Calculated properties

compound, system, method, remark, "E_a for desorption of the gaseous product (Arrhenius, 250 °C) [eV]", log10 k in s⁻¹ for the product desorption step at 250 °C
amorphous SiO2 with 4.1 OH per nm², "reaction [C2H3O2]* + HfCp2Me2 → Me* + [C2H3O2]Hf(C5H5)2Me (HfCp2Me2 = bis(cyclopentadienyl)dimethylhafnium) at a full inhibitor layer of acetic acid (bound by AcOH + OH* → C2H3O2* + H2O; 3.4 per nm²), 1.45 nm² cell, gas at 10 Pa", transition-state theory on ωB97M-V//r2SCAN+rVV10, not checked against measurements; one patch of a glass that a learned potential made; the separated products may be too high; the slab has a lower form; with estimated vibrations, 0.79, 11.4